Computed values

## a-Al2O3 on a-In3GaZn2O8, Al atom (bonded to 4 O at 1.77 to 2.04 Å and 1 N at 2.00 Å; bonded to the added N; 0.3 Å into the amorphous In3GaZn2O8 from the interface) at an O vacancy with added NH (charge 0; 1.1 Å into the amorphous In3GaZn2O8 from the interface) in a stack
r²SCAN ΔSCF on HSE06 geometries results
remark: atoms' shifts narrowly missed their lab check; one small model of the interface; the frozen core made Al's shifts 12% off in test molecules
Al 2p CLS vs. the same atom with the defect absent: -0.19 eV